Simulation summary

- monoclinic TiSiP2 (Pm, monoclinic): rVV10 mean atomic volume 15.6 Å^3/atom
- AlBNP (Pmc21), +3% biaxial strain in the (100) plane, other dimensions held: HSE06 theoretical E_g 1.66 eV
- monoclinic In2AlGaS4 (Cm, monoclinic): OFR2 mean atomic volume 23.2 Å^3/atom
- monoclinic NbWTe4 (P2/m, monoclinic): rVV10 N(E) within ~0.2 eV of E_F 0.598 states/eV per atom, isotropic shear modulus μ (Hill approximation) 24.35 GPa, Young's modulus E in the Hill approximation 59.87 GPa, ν (Hill average) 0.230
- tetragonal MgY2ScP (P4/mmm, tetragonal): GGA-PBEsol formation energy per atom -0.55 eV atom⁻¹
- orthorhombic lanthanum gallium oxide (Pnma, orthorhombic), -0.75% (001) biaxial strain: r²SCAN E_strain 1.212 meV atom⁻¹, average of the two in-plane principal stresses (tension taken as positive) -2.227 GPa
- orthorhombic GaAl2B2Sb5 (Imm2, orthorhombic): GGA-PBEsol (remark: without LO-TO splitting) top zone-centre optical mode 511 cm-1
- trigonal Cd3HgS2Te2 (P3m1, trigonal), under uniaxial strain of -1% in the [0001] direction: MACE-MPA-0 (machine-learned potential) mean atomic volume 31.5 Å^3/atom